First-principles data

| Crystal | Space group | Method | K0 [GPa] |
|---|---|---|---|
| NiGeF6 | R-3 | r²SCAN | 42 |
| rhombohedral Bi4Te2Se | R-3m | r²SCAN+D4 | 32 |
| Sr7Mn7O20 | P2/m | r²SCAN+U | 163 |
| orthorhombic Tb-Ni-Ga compound TbNiGa | Pnma | r²SCAN | 98 |
| monoclinic Sb3AsTe6 | Cm | r²SCAN+D4 | 27 |
| K4Nb15O24 | C2/m | r²SCAN | 170 |
| hexagonal La-Ag-Zn compound LaAg2Zn3 | P6/mmm | r²SCAN | 85 |
| orthorhombic hafnium platinum carbide Hf6PtC4 | Cmcm | r²SCAN+rVV10 | 212 |
| AgGeSiP3 | Cm | r²SCAN+rVV10 | 89 |
| half-Heusler SnRhTa | - | r²SCAN | 181 |
| ternary skutterudite Ge3Ir2S3 | - | r²SCAN+rVV10 | 139 |
| monoclinic aluminum tantalum oxide AlTa2O6 | P2_1/c | r²SCAN | 242 |
| monoclinic Cd3Se2S | Cc | r²SCAN+rVV10 | 57 |
| monoclinic yttrium aluminum selenide YAlSe3 | P2_1/c | r²SCAN | 44 |
| cubic calcium hafnium oxide Ca6HfO8 | Fm-3m | r²SCAN+rVV10 | 112 |
| double perovskite ReBa2LiO6 | - | r²SCAN+rVV10 | 100 |